Calculations on N on O's site with added F near the interface of amorphous SiO2 on amorphous InGaZnO4 (model 2) (1.5 Å into the amorphous InGaZnO4 from interface 1) with r²SCAN (remark: one site in one model; an unsure charge correction; includes a wider rearrangement of the stack; not checked against measurements) yield an Eb (positive if bound) vs. interstitial F 7.0 Å into amorphous InGaZnO4, EF at the valence band maximum of amorphous InGaZnO4 of 1.55 eV.